First-principles data

| Formula | Symmetry | Functional | Result | experiment |
|---|---|---|---|---|
| As2Mg | I4_122, tetragonal | Boltzmann equation in r2SCAN | share of the lattice thermal conductivity that is tunnelling between modes at 300 K by the Boltzmann equation in r2SCAN 1.23 %; ratio of the best direction's lattice thermal conductivity to the worst's at 300 K by the Boltzmann equation in r2SCAN 1.47; lattice thermal conductivity in its worst direction at 300 K by the Boltzmann equation in r2SCAN 6.26 W/(m K); mean width of the phonons, as a share of their frequency, at 300 K by the Boltzmann equation in r2SCAN 0.82 %; mean lattice thermal conductivity at 300 K by the Boltzmann equation in r2SCAN 7.23 W/(m K); mean lattice thermal conductivity in r2SCAN at 300 K in grains of 20 nm 2.31 W/(m K) | - |
| CdIn4P4S | R3m | Boltzmann equation in r2SCAN | share of the lattice thermal conductivity that is tunnelling between modes at 300 K by the Boltzmann equation in r2SCAN 0.41 %; ratio of the best direction's lattice thermal conductivity to the worst's at 300 K by the Boltzmann equation in r2SCAN 1.32; lattice thermal conductivity in its worst direction at 300 K by the Boltzmann equation in r2SCAN 17.17 W/(m K); mean width of the phonons, as a share of their frequency, at 300 K by the Boltzmann equation in r2SCAN 0.48 %; mean lattice thermal conductivity in r2SCAN at 300 K 20.8 W/(m K) | - |
| Cd2SSe | P3m1, trigonal | Boltzmann equation in r2SCAN+rVV10 | share of the lattice thermal conductivity that is tunnelling between modes at 300 K by the Boltzmann equation in r2SCAN 0.91 %; ratio of the best direction's lattice thermal conductivity to the worst's at 300 K by the Boltzmann equation in r2SCAN 1.07; lattice thermal conductivity in its worst direction at 300 K by the Boltzmann equation in r2SCAN 6.13 W/(m K); mean width of the phonons, as a share of their frequency, at 300 K by the Boltzmann equation in r2SCAN 1.91 %; mean lattice thermal conductivity at 300 K by the Boltzmann equation in r2SCAN 6.40 W/(m K) | - |
| yttrium monoaluminate perovskite | - | Boltzmann equation in r2SCAN | share of the lattice thermal conductivity that is tunnelling between modes at 300 K by the Boltzmann equation in r2SCAN 5.34 %; ratio of the best direction's lattice thermal conductivity to the worst's at 300 K by the Boltzmann equation in r2SCAN 1.24; lattice thermal conductivity in its worst direction at 300 K by the Boltzmann equation in r2SCAN 9.97 W/(m K); mean width of the phonons, as a share of their frequency, at 300 K by the Boltzmann equation in r2SCAN 1.54 %; mean lattice thermal conductivity at 300 K by the Boltzmann equation in r2SCAN 11.35 W/(m K); mean lattice thermal conductivity in r2SCAN at 300 K in grains of 20 nm 4.11 W/(m K) | thermal conductivity = 11 W/(m K) (orthorhombic) |
| MgNb2O6 (magnesium metaniobate) | Pbcn, orthorhombic | Boltzmann equation in r2SCAN | share of the lattice thermal conductivity that is tunnelling between modes at 300 K by the Boltzmann equation in r2SCAN 10.00 %; ratio of the best direction's lattice thermal conductivity to the worst's at 300 K by the Boltzmann equation in r2SCAN 1.65; lattice thermal conductivity in its worst direction at 300 K by the Boltzmann equation in r2SCAN 4.95 W/(m K); mean width of the phonons, as a share of their frequency, at 300 K by the Boltzmann equation in r2SCAN 1.70 %; mean lattice thermal conductivity at 300 K by the Boltzmann equation in r2SCAN 6.12 W/(m K) | - |
| LiScO2 (lithium scandium oxide) | I4_1/amd, tetragonal | Boltzmann equation in r2SCAN | share of the lattice thermal conductivity that is tunnelling between modes at 300 K by the Boltzmann equation in r2SCAN 11.59 %; ratio of the best direction's lattice thermal conductivity to the worst's at 300 K by the Boltzmann equation in r2SCAN 1.05; lattice thermal conductivity in its worst direction at 300 K by the Boltzmann equation in r2SCAN 5.65 W/(m K); mean width of the phonons, as a share of their frequency, at 300 K by the Boltzmann equation in r2SCAN 6.28 %; mean lattice thermal conductivity in r2SCAN at 300 K 5.82 W/(m K) | - |
| BeHgS2 | I-42d, tetragonal | Boltzmann equation in r2SCAN | share of the lattice thermal conductivity that is tunnelling between modes at 300 K by the Boltzmann equation in r2SCAN 9.60 %; ratio of the best direction's lattice thermal conductivity to the worst's at 300 K by the Boltzmann equation in r2SCAN 1.17; lattice thermal conductivity in its worst direction at 300 K by the Boltzmann equation in r2SCAN 1.82 W/(m K); mean width of the phonons, as a share of their frequency, at 300 K by the Boltzmann equation in r2SCAN 3.03 %; mean lattice thermal conductivity in r2SCAN at 300 K 2 W/(m K) | - |
| Y2O2Se (yttrium oxyselenide) | P-3m1, trigonal | Boltzmann equation in r2SCAN | share of the lattice thermal conductivity that is tunnelling between modes at 300 K by the Boltzmann equation in r2SCAN 0.81 %; ratio of the lattice thermal conductivity in r2SCAN at 300 K in the best direction to that in the worst 1.16; lattice thermal conductivity in r2SCAN at 300 K in the worst direction 13.6 W/(m K); mean width of the phonons, as a share of their frequency, in r2SCAN at 300 K 1.1 %; mean lattice thermal conductivity at 300 K by the Boltzmann equation in r2SCAN 15.03 W/(m K) | - |